With PBE0-D3(BJ)//ωB97X-D3(BJ), we obtain for the gas-phase ion-pair formation e⁻ + Hf(vinyl)Cl3 → HfCl3⁺ + C2H3⁻ + e⁻ (remark: not checked against measurements) a thermodynamic threshold (T = 0 K) of 10.88 eV.
Calculations on adsorbed ZnCl on Rh(111) with optB88-vdW//rev-vdW-DF2 (remark: the same calculation in rev-vdW-DF2 missed its lab check) yield a formation energy referenced to solid Zn and gas-phase HCl and H2 of -1.75 eV.